DFT results

1. NbCo2Al3 (P4/mmm): SevenNet-l3i5 (machine-learned potential) bulk modulus 164 GPa
2. tetragonal Rh₄NiIn₅ (P4/mmm, no. 123): DFT-PBEsol bulk modulus 166 GPa
3. trigonal HgInTeI (P3m1, no. 156): r²SCAN+D3(BJ) bulk modulus 19 GPa
4. tetragonal LiMnPt₂Sn₂ (P-4m2, no. 115): DFT-r2SCAN bulk modulus 99 GPa